DFT results

At the optB86b-vdW on r2SCAN geometries level, dissolved Os in Au [Fm-3m] (remark: the same calculation in r2SCAN missed its lab check on differences between solutes; a moment differs between the k-meshes; this route is in doubt) shows an equilibrium vacancy-mechanism diffusion activation energy Q, measured from its lowest-energy site of 2.23 eV.